First-principles data

adsorbed cyclo-CH(SiH3)CHCHCHCH on hexagonal MoSi2(10-11) with Si termination by optB88-vdW//rev-vdW-DF2 (remark: the same calculation in rev-vdW-DF2 missed its lab check on binding energies) → harmonic free energy of adsorption at 10 Pa and 200 °C 0.17 eV, harmonic free energy of adsorption at 10 Pa and 300 °C 0.45 eV, harmonic free energy of adsorption at 10 Pa and 400 °C 0.73 eV
PhEt adsorbed on Mo(111), PhEt: ethylbenzene by optB88-vdW//rev-vdW-DF2 (remark: the same calculation in rev-vdW-DF2 missed its lab check on binding energies) → harmonic free energy of adsorption at 10 Pa and 200 °C -0.58 eV, harmonic free energy of adsorption at 10 Pa and 300 °C -0.29 eV, harmonic free energy of adsorption at 10 Pa and 400 °C 0.00 eV
HCN on the (211) surface of iridium by RPBE//rev-vdW-DF2 (remark: the same calculation in rev-vdW-DF2 missed its lab check on binding energies) → harmonic free energy of adsorption at 10 Pa and 200 °C -0.23 eV, harmonic free energy of adsorption at 10 Pa and 300 °C 0.02 eV, harmonic free energy of adsorption at 10 Pa and 400 °C 0.26 eV
NiCp2 adsorbed on Si-terminated NiSi2(111) by rev-vdW-DF2 (remark: this method missed its lab check on binding energies) → harmonic free energy of adsorption at 10 Pa and 200 °C 0.24 eV, harmonic free energy of adsorption at 10 Pa and 300 °C 0.54 eV, harmonic free energy of adsorption at 10 Pa and 400 °C 0.84 eV